ZnInGaO4 (indium gallium zinc oxide) [R3m, no. 160], rhodium-on-gallium substitution by HSE06 (remark: a charge may not be stable) => highest stable charge q 2 e
HfO2 [Pca21], Zr migration by the interstitial mechanism, path: the lowest for long-range travel along one line, charge +4 by HSE06 (remark: depends on the cell's size; a rival form or path lies close; not checked against measurements) => ΔV_m (> 0 if the migration barrier rises under compression) -4.8 Å^3, slope of migration energy vs. tensile biaxial strain in the (001) plane 105 meV/%, strain coefficient of the migration energy under uniaxial tension along [100] 44 meV/%